Task: estimate the r2SCAN meta-GGA result for CaTi2Pd9 [P4/mmm].
Answer: number of 3d electrons per titanium atom in filled states 2.6, titanium 3d band centre (filled states only, Fermi level at zero) -2.52 eV, number of 4d electrons per palladium atom in filled states 9.4 and palladium 4d band centre (filled states only, Fermi level at zero) -2.84 eV

Q: What does r2SCAN+rVV10 give for FrEuSiS4 [P212121]?
A: The average volume per atom is 28 Å³ per atom.